According to DD-PBE0, chlorine substituting for oxygen in amorphous InGaZnO4 with a low density of 4.75 g/cm³ (remark: a learned potential made the glass; not checked against measurements; some of its traps are shallow in r2SCAN, and may ionise in a larger cell) has a site-to-site standard deviation of the +1/-1 thermodynamic transition level of 0.19 eV.